DFT results

formula & system & method & remark & result \\
\hline
gaseous Ru(PhEt)(cod) & name: (1,5-cyclooctadiene)(ethylbenzene)ruthenium & ωB97M-V without VV10//ωB97X-D3(BJ) & - & permanent dipole moment (PDM) 2.59 D \\
gaseous LaCp3(SMe2) & - & PBE0-D3(BJ) & - & dipole moment of the molecule, μ 3.86 D; HOMO energy, E$_{HOMO}$ -5.70 eV; calculated frontier orbital energy gap 5.23 eV; vibrational zero-point energy 860.9 kJ mol⁻¹; standard molar entropy at 298 K 625 J/(mol K); harmonic ν̃ of the most intense IR band 779 cm-1 \\
gaseous SnF & name: tin monofluoride & ωB97M-V without VV10//ωB97X-D3(BJ) & - & permanent dipole moment (PDM) 2.70 D \\
isolated neutral N–K atom pair & lowest electronic state found, positive when K carries the partial positive charge & scalar-relativistic r2SCAN & - & electric dipole moment at an internuclear distance of 0.35 Å 2.55 D; electric dipole moment at an internuclear distance of 0.4 Å 1.43 D; electric dipole moment at an internuclear distance of 0.45 Å 0.13 D; electric dipole moment at an internuclear distance of 0.5 Å -1.13 D; electric dipole moment at an internuclear distance of 0.6 Å -1.92 D; electric dipole moment at an internuclear distance of 0.7 Å -1.31 D \\
gaseous AlH(SiCl2CH3)(CH3) & - & ωB97X-D3(BJ) & - & electric dipole magnitude 2.05 D \\
gaseous WHCp2Cl & - & ωB97X-D3(BJ) & - & electric dipole magnitude 4.78 D \\
gaseous CrBr3 & - & PBE0-D3(BJ) & - & dipole moment of the molecule, μ 0.23 D; HOMO energy, E$_{HOMO}$ -8.17 eV; calculated frontier orbital energy gap 3.45 eV; vibrational zero-point energy 7.0 kJ mol⁻¹; standard molar entropy at 298 K 371 J/(mol K); harmonic ν̃ of the most intense IR band 395 cm-1 \\
an isolated pair of neutral Al and Ag atoms & lowest electronic state found, positive if the Ag end is positive & scalar-relativistic r2SCAN & - & electric dipole moment at an internuclear distance of 1.8 Å -0.07 D; electric dipole moment at an internuclear distance of 2 Å 0.03 D; electric dipole moment at an internuclear distance of 2.2 Å -0.06 D \\
gaseous AsCl2(OH) & - & PBE0-D3(BJ) & - & dipole moment of the molecule, μ 0.76 D; HOMO energy, E$_{HOMO}$ -8.70 eV; calculated frontier orbital energy gap 7.14 eV; vibrational zero-point energy 43.0 kJ mol⁻¹; standard molar entropy at 298 K 331 J/(mol K); harmonic ν̃ of the most intense IR band 381 cm-1 \\
gaseous TeHEt & name: ethylhydridotellurium & ωB97M-V without VV10//ωB97X-D3(BJ) & - & permanent dipole moment (PDM) 1.34 D \\
gaseous LaCl3(NH2Me) & - & PBE0-D3(BJ) & - & dipole moment of the molecule, μ 3.09 D; HOMO energy, E$_{HOMO}$ -8.43 eV; calculated frontier orbital energy gap 7.15 eV; vibrational zero-point energy 182.8 kJ mol⁻¹; standard molar entropy at 298 K 447 J/(mol K); harmonic ν̃ of the most intense IR band 305 cm-1 \\
gaseous Co(C2H5)I(CO)3 & - & ωB97X-D3(BJ) & - & electric dipole magnitude 4.00 D \\
gaseous TeMe(SMe) & name: (methanethiolato)(methyl)tellurium & ωB97M-V without VV10//ωB97X-D3(BJ) & - & permanent dipole moment (PDM) 1.79 D \\
gaseous Mo(NtBu)(NH2) & name: amido(tert-butylimido)molybdenum & ωB97M-V without VV10//ωB97X-D3(BJ) & - & permanent dipole moment (PDM) 0.85 D \\
gaseous MoH(N(CH3)2)Cp2 & - & ωB97X-D3(BJ) & - & electric dipole magnitude 2.07 D \\
gaseous Al(NH2NH)F2 & - & ωB97X-D3(BJ) & - & electric dipole magnitude 4.72 D \\
gaseous Ir(EtCp)(CO) & name: carbonyl(ethylcyclopentadienyl)iridium & ωB97M-V without VV10//ωB97X-D3(BJ) & a ground state's spin is unsure & permanent dipole moment (PDM) 3.21 D \\
gaseous cyclo[C(CH3)(SiI3)CHCHCHCH] & - & PBE0-D3(BJ) & - & static dipole moment 1.97 D; HOMO eigenvalue -6.78 eV; calculated HOMO-LUMO gap (E$_{LUMO}$ − E$_{HOMO}$) 4.77 eV; E$_{ZPE}$ 302.5 kJ mol⁻¹; standard molar entropy at 298 K 485 J/(mol K) \\
gaseous [HfH4]2 & - & PBE0-D3(BJ) & - & dipole moment of the molecule, μ 5.15 D; HOMO energy, E$_{HOMO}$ -7.73 eV; calculated frontier orbital energy gap 4.43 eV; vibrational zero-point energy 138.2 kJ mol⁻¹; standard molar entropy at 298 K 350 J/(mol K); harmonic ν̃ of the most intense IR band 1587 cm-1 \\
gaseous Zr(NMe2)3(OPh) & - & PBE0-D3(BJ) & - & dipole moment of the molecule, μ 1.96 D; HOMO energy, E$_{HOMO}$ -6.01 eV; calculated frontier orbital energy gap 5.67 eV; vibrational zero-point energy 887.5 kJ mol⁻¹; standard molar entropy at 298 K 670 J/(mol K); harmonic ν̃ of the most intense IR band 2969 cm-1 \\
gaseous Si(OH)3(N(CH3)2) & - & ωB97X-D3(BJ) & - & electric dipole magnitude 0.92 D \\
gaseous SiHClI2 & - & ωB97X-D3(BJ) & - & electric dipole magnitude 0.63 D \\
gaseous AlEt3(NH2Me) & - & PBE0-D3(BJ) & - & dipole moment of the molecule, μ 4.10 D; HOMO energy, E$_{HOMO}$ -6.26 eV; calculated frontier orbital energy gap 5.65 eV; vibrational zero-point energy 686.4 kJ mol⁻¹; standard molar entropy at 298 K 510 J/(mol K); harmonic ν̃ of the most intense IR band 3060 cm-1 \\
gaseous Ba(C13H22N)2 (C13H22N has SMILES Cc1c(C)c(CCN(C)C)[c-](C)c1C) & from the crystal with space group R-3c, 6 formula units per primitive cell & rev-vdW-DF2 & - & magnitude of the molecular dipole 5.19 D; average Ba-C bond distance 2.974 Å; average Ba-N bond distance 2.938 Å \\